First-principles data

We ran HISS on V_O with 2 N substituting for 2 adjacent O, near the amorphous Al₂O₃/amorphous InGa₃Zn₂O₈ interface (0.7 Å into the amorphous Al2O3 from interface 1) (remark: one site in one model; a metastable level in HSE06; includes a wider rearrangement of the stack; the same calculation in HSE06 missed its lab check) and found that its (+1/0) charge transition level above the VBM of amorphous InGa₃Zn₂O₈ is 2.73 eV.